## amorphous In-Ga-Zn oxide (In:Ga:Zn = 4:1:1), In atom (bonded to 6 O at 2.08 to 2.27 Å), defect-free, quenched sample 3
r2SCAN with semicore states results
remark: such values missed their lab check, which had only other elements; a learned potential made the glass
¹¹⁵In quadrupolar coupling constant C_Q: 104 MHz

## dissociative electron capture by Si(O)H(OH) in the gas phase giving Si(O)H + OH⁻
r2SCAN-D4//ωB97X-D3(BJ) results
remark: not checked against measurements
thermochemical threshold E$_{th}$(0 K): 3.60 eV

## amorphous InGaZnO4 (cooled at 270 K/ps), Zn atom (bonded to 4 O at 1.94 to 2.08 Å), defect-free, quenched sample 2
LAK on r2SCAN geometries results
remark: such values missed their lab check; a learned potential made the glass
electric quadrupole interaction constant C_Q(⁶⁷Zn): -17.9 MHz

## monoclinic HfO$_2$ (P2$_1$/c), interstitial iron atom, charge 0, spin 1, about C1 symmetry, nucleus: O with 1 Fe at 2.02 Å and 3 Hf at 2.11 to 2.17 Å, 2.02 Å from the atom with the most spin
DFT-HSE06 results
p contribution to the site's PAW-sphere spin magnetisation: 0.025 electrons

## Si-O bond breaking by H$_2$O$_2$(aq), without O-O scission, in SiO$_2$ modeled as a Si(OSiH$_3$)$_2$(OH)-OSiH$_3$ cluster, 3 additional explicit H₂O, etchant at 1 mol L⁻¹, associative reaction path
ωB97M-V/SMD//B3LYP-D4 results
remark: this method missed its lab check; the change with temperature is unreliable
overall free-energy barrier ΔG‡ (80 °C, largest climb from the reactants or any earlier minimum): 97.0 kJ mol⁻¹
common logarithm of the transition-state theory (TST) rate per bond per second in 1 molar etchant at 80 °C: -1.5

## one Ni atom on a free-standing octahedral (1T) PtS$_2$ monolayer missing one S atom from its upper face
RPBE on r2SCAN+rVV10 geometries results
remark: not checked against measurements; assumes that the spin changes freely
E$_b$(top→bottom) through the sheet, referenced to the landing site: 2.38 eV
penetration barrier from below, relative to the landing site: 1.47 eV

## Ta,N-codoped polar orthorhombic HfO$_2$ (Pca2₁) with Ta on 3.12% of cation sites and N on 1.56% of anion sites, fully relaxed, one Hf$_{31}$TaO$_{63}$N special quasirandom structure (SQS), single-domain, x_1 along the long axis and x_3 along P, with P referenced to fluorite
r2SCAN+rVV10 results
remark: not checked against measurements
piezoelectric stress coefficient e$_{33}$: -1.36 C/m²
piezoelectric stress coefficient e$_{31}$: -1.69 C/m²
piezoelectric stress coefficient e$_{32}$: -1.49 C/m²
piezoelectric stress coefficient e$_{15}$: -0.26 C/m²
piezoelectric stress coefficient e$_{24}$: 0.67 C/m²

## atomic Br adsorbed on Si/Ti-terminated C54-TiSi2(131) (axes a < b < c)
rev-vdW-DF2 results
shortest Br-Ti distance (adsorbate Br, surface Ti): 2.39 Å

## amorphous Si3N4 with 4.3 NH2 and 4.3 NH per nm², reaction Ru(tmm)(CO)3 → Ru(tmm)(CO)2* + CO (Ru(tmm)(CO)3 = tricarbonyl(trimethylenemethane)ruthenium), 1.16 nm² cell
rev-vdW-DF2//r2SCAN+rVV10 results
remark: not checked against measurements; its edge-sharing tetrahedra may be unusually reactive; one patch of a glass that a learned potential made; the slab has a lower form
final-state energy with products adsorbed, relative to reactants at infinite separation: 0.30 eV
reaction energy from the separated reactants to the separated products: 0.50 eV
gaseous product desorption energy: 0.20 eV

## the reaction Co(cyclo[CCHCHCHCH])(CO)2* → Co(CO)2* + cyclo[CCHCHCHCH]* on Co/Si-terminated CoSi(100)
rev-vdW-DF2 results
remark: this method missed its lab check; the barrier may be far too high, as the path may not begin at the reactant's lowest pose; only an estimate, as no saddle converged
E$_a$ from the adsorbed reactant: 0.88 eV

## bare RuAl(110), surface Al atom (bonded to 6 Ru and 3 Al, and to C and Ru of the adsorbate; level with the adsorbate-free surface's top heavy atom) beside intact adsorbed tricarbonyl(2,3-dimethylbutadiene)ruthenium, coverage 1.00 per nm²
r2SCAN+rVV10 results
remark: at best metastable, as a reacted form is lower
shortest Al–Ru bond: 2.51 Å
maximum bond distance r$_{max}$(Al–Ru): 2.72 Å
min. Al-Al bond distance: 2.92 Å
upper end of the Al–Al bond-length range: 3.01 Å
aluminum–carbon bond distance to the adsorbate: 2.32 Å
aluminum–ruthenium bond distance to the adsorbate: 2.62 Å

## W in place of one Ta atom in the top plane of the Ta(110) surface
r2SCAN+rVV10 on rescaled rev-vdW-DF2 geometries results
remark: the same calculation in rev-vdW-DF2 missed its lab check on pure metals
energy to replace one tantalum atom with tungsten using the elemental solids as reservoirs: 0.22 eV
segregation energy E$_{seg}$ with respect to the same type of site at a depth of 4.6 Å (negative if this site is favoured): 0.43 eV

## gas-phase dissociative electron attachment e⁻ + AlH2(iBu) → AlH(iBu)⁻ + H
r2SCAN-D4//ωB97X-D3(BJ) results
remark: not checked against measurements
thermochemical threshold E$_{th}$(0 K): 2.50 eV

## diamond cubic Si (Fd-3m), interstitial hydrogen atom next to a monovacancy, charge 0, spin 1/2, about Cs symmetry, nucleus: Si with 4 Si at 2.36 Å, 3.8 Å from the atom with the most spin
PBEsol on HSE06 geometries results
atomic spin population (Voronoi partitioning): 0.036 electrons

## bare Ru(0001), reaction [C5H6O2]H* + Ta(NMe2)5 → [C5H6O2]Ta(NMe2)4* + HNMe2 (Ta(NMe2)5 = pentakis(dimethylamido)tantalum) at a full inhibitor layer of acetylacetone (enol) (bound by Hacac → C5H7O2* + ½ H2; 2.5 per nm²), less one molecule per cell,, 1.57 nm² cell
rev-vdW-DF2//r2SCAN+rVV10 results
remark: not checked against measurements
apparent activation energy relative to the separated reactants: -0.32 eV
reaction barrier from the adsorbed state: 0.61 eV
final-state energy with products adsorbed, relative to reactants at infinite separation: -1.13 eV
reaction energy from the separated reactants to the separated products: -0.40 eV

## amorphous gallium-zinc oxide (5:1 Ga:Zn), O atom (bonded to 3 Ga; 3.17 Å from the defect) at an O vacancy (charge 0; the missing O was bonded to 3 Ga; nearest metals Ga at 1.5 Å, Ga at 1.6 Å, Ga at 2.2 Å, Ga at 3.4 Å and Ga at 3.7 Å)
DFT-r2SCAN results
remark: such values missed their lab check; a learned potential made the glass
nuclear quadrupole coupling constant C_Q of ¹⁷O: 5.78 MHz
EFG tensor asymmetry: 0.69

## cubic Ge (Fd-3m), shear plane (110), shear direction [001], remaining stresses zero
DFT-r2SCAN results
strain perpendicular to the slip plane at a shear strain of 21%: 1.0 %
strain perpendicular to the slip plane at a shear strain of 24.5%: 1.7 %
strain perpendicular to the slip plane at a shear strain of 28%: 3.4 %
strain perpendicular to the slip plane at a shear strain of 31.5%: 5.4 %

## Sc-doped layered hexagonal GaN (50% of cation sites, layers held flat), ε$_{xx}$ = ε$_{yy}$ = +1% referred to the wurtzite phase's (0001) plane, one SQS realization, Ga$_{24}$Sc$_{24}$N$_{48}$
HSE06 on r2SCAN+rVV10 geometries results
remark: this method missed its lab check
calculated E$_{gap}$ (counting any defect levels): 2.5 eV

## tetragonal (P42/nmc) phase of ZrO$_2$ with cation-site Y on 12.5% of cation sites and anion-site F on 6.25% of anion sites, stress-free, Zr$_{28}$Y$_4$O$_{60}$F$_4$ SQS supercell, one configuration
DFT-PBEsol results
remark: not checked against measurements
pseudocubic lattice parameter, shortest axis: 5.115 Å
intermediate edge length of the pseudocubic cell: 5.119 Å
long-axis lattice parameter of the pseudocubic cell: 5.206 Å

## second intermediate in the aqueous cleavage of the Zn-O bond of Zn(OH)(H2O)2-OZn(OH)(H2O)2 (a cluster model of an oxide of In, Ga, Zn or Sn, such as IGZO or ITO) by H2PO4⁻, 3 further explicit waters, etchant at 1 mol/L, a path on which the metal first binds the new group; at this point: with the bond whole and a new group other than water on the metal
ωB97M-V/SMD//B3LYP-D4 results
WBI of the Zn–O bond to the leaving group: 0.16
intrinsic atomic orbital (IAO) charge on the Zn center: 1.56 e
partial charge on the leaving oxygen from intrinsic atomic orbital analysis: -1.15 e

## In-O bond breaking by H$_2$O$_2$(aq), without O-O scission, in In$_2$O$_3$ modeled as an In(OH)F(H$_2$O)-OIn(OH)$_2$(H$_2$O) cluster, 3 additional explicit H₂O, etchant at 1 mol L⁻¹, path starting with binding of the new group at the metal center
ωB97M-V/C-PCM//B3LYP-D4 results
remark: this method missed its lab check; includes the metal's uptake of water; the metal may hold too few waters; forms with a further bridge, which can be much lower, were left out
ΔG of the reactant complex vs. separated reactants (25 °C): -60.1 kJ mol⁻¹
free energy of the In–O bond-forming transition state TS1 relative to the isolated reactants at 25 °C: -29.1 kJ mol⁻¹
G$_{rel}$ of the 1st intermediate (intact bond, new metal-bound group other than H2O, T = 25 °C, referenced to separated reactants): -57.7 kJ mol⁻¹
ΔG of the second intermediate vs. separated reactants (bond intact, new ligand other than H2O on the metal, 25 °C): -65.0 kJ mol⁻¹
free energy of the third transition state (In-O bond breaking with hydrogen transfer) with respect to the isolated reactants at 25 °C: -13.9 kJ mol⁻¹
Gibbs free energy change from the separated reactants to the product complex at 25 °C: -37.6 kJ mol⁻¹

## polar Pca2₁ Hf$_{0.5}$Zr$_{0.5}$O$_2$ containing Ga on 6.25% of cation sites together with compensating O-site vacancies on 1.56% of O sites, coherent with the (111) plane of the polar phase at +2% biaxial strain, in its own most stable orientation, one SQS supercell (Hf$_{15}$Zr$_{15}$Ga$_2$O$_{63}$)
HSE06 on r2SCAN+rVV10 geometries results
remark: not checked against measurements
calculated E$_{gap}$ (counting any defect levels): 5.1 eV

## splitting of CHCHC* into CHC* + CH* on the mixed aluminum/scandium-terminated Al$_3$Sc(111) surface
harmonic transition-state theory on RPBE//rev-vdW-DF2 results
remark: the saddle has no imaginary mode on a rigid slab
log10 k$_f$(200 °C) in s⁻¹: -0.6
log10 k$_f$(300 °C) in s⁻¹: 2.0
log10 k$_f$(400 °C) in s⁻¹: 3.8
log10 of the site-normalized backward rate constant in s⁻¹ at unit coverages, 300 °C: 8.4

## low-density a-SiO$_2$, one Xe atom, most stable site in a single supercell, center 3.72 Å from the nearest unperturbed host atom, shortest guest–host distance d(Xe–O) = 3.74 Å, static
r2SCAN+rVV10 results
remark: the glass is a bond-switching model
harmonic vibrational frequency of the guest's highest mode with the glass atoms frozen: 30 cm-1
guest harm. vib. freq. (2nd highest, glass fixed): 20 cm-1
harmonic vibrational frequency of the guest's 3rd highest mode with the glass atoms frozen: 10 cm-1